Computed values

Formula  System  Method  Result
CH₃CH(CH₃)NCHCHNC(CH₂)CH₃ on the mixed aluminum/cobalt-terminated CoAl (110) surface  -  rev-vdW-DF2  maximum C–C bond distance in the adsorbate 1.53 Å; d_max(C-N) within the adsorbate 1.50 Å
cyclo[CH2CH2CH2CH2CH2] adsorbed on Ir(111)  -  rev-vdW-DF2  maximum C–C bond distance in the adsorbate 1.54 Å
Al(hfac)(CH3) adsorbed on Rh(111)  hfac: hexafluoroacetylacetonate  rev-vdW-DF2  maximum C–C bond distance in the adsorbate 1.53 Å; d_max(C-F) within the adsorbate 1.36 Å
cyclo[CH(SiI2)CHCHCHCH] adsorbed on Ni-terminated δ-Ni2Si(100) (axes b < a < c)  -  rev-vdW-DF2  maximum C–C bond distance in the adsorbate 1.52 Å
Hf(N(CH3)2)Cp adsorbed on Si-terminated HfSi(210) (axes b < c < a)  -  rev-vdW-DF2  maximum C–C bond distance in the adsorbate 1.43 Å
Co(iPr-dad)2 adsorbed on Si-terminated CoSi2(111)  iPr-dad: 1,4-diisopropyl-1,4-diazabutadiene  rev-vdW-DF2  maximum C–C bond distance in the adsorbate 1.53 Å; d_max(Co-N) within the adsorbate 1.90 Å; d_max(C-N) within the adsorbate 1.48 Å
Ti(HN(CH3)2)(N(CH3)2)2Cp(NH) adsorbed on N/Ti-terminated TiN(100)  -  rev-vdW-DF2  maximum C–C bond distance in the adsorbate 1.43 Å; intra-adsorbate Ti–C bond length 2.64 Å
Sc(CH3C(O)CHC(CH2)O)(acac) adsorbed on Al/Sc-terminated Al3Sc(111)  acac: acetylacetonate  rev-vdW-DF2  maximum C–C bond distance in the adsorbate 1.53 Å; d_max(Sc-O) within the adsorbate 2.18 Å; d_max(C-O) within the adsorbate 1.47 Å
Ir(CH₂CCH₂)* on Si-terminated IrSi(011) (setting with b < a < c)  -  rev-vdW-DF2  maximum C–C bond distance in the adsorbate 1.52 Å
ring-closed CH₂CH₂CH₂CH₂CHCH adsorbed on the silicon-terminated (110) face of Mo₃Si  -  rev-vdW-DF2  maximum C–C bond distance in the adsorbate 1.53 Å